{"formula": "PdMgCa", "sg": "Pnma", "xc": "TM", "remark": "doubtful: it includes the strain energy of another functional's geometry", "heat of formation [eV atom⁻¹]": -0.5}